GGA-PBEsol gives a Zn atom occupying an In lattice site in indium mononitride (charge state -1) (remark: the host's gap nearly or wholly closes in this functional) a stretching force constant between zinc and each of its 4 nearest nitrogen atoms of 3.2 eV/Å².